DFT results

Formula  Space group  Functional  Remark  Energy of formation [eV/atom]
Sc<sub>4</sub>AuCu<sub>3</sub>  No. 123  r2SCAN  -  -0.44
Heusler ZrNi2Ga  Fm-3m  MS-PBEl  -  -0.57
Sc<sub>5</sub>InGaN<sub>7</sub>  No. 160  HSE06  doubtful: it includes the strain energy of another functional's geometry  -1.44
TaV<sub>2</sub> Laves phase  No. 227  PBEsol  -  -0.11